Calculated properties

GeHf2N4 [Pm] by DFT (PBEsol) -> ρ 7.888 g/cm3, average nearest-neighbor distance 1.943 Å, lattice parameter along the a axis 8.055 Å, unit-cell edge length b 3.352 Å, lattice parameter c 8.488 Å, conventional unit cell angle β 116.8 deg
Ca2AsVO6 [I4/m] by DFT (PBE) (remark: doubtful: the run may have ended in a false, metastable or unconverged electronic or spin state) -> ρ 4.511 g/cm3, average nearest-neighbor distance 2.005 Å, lattice parameter along the a axis 5.353 Å, lattice parameter c 7.759 Å, average nearest-neighbor distance at the 6-coordinate As site 1.892 Å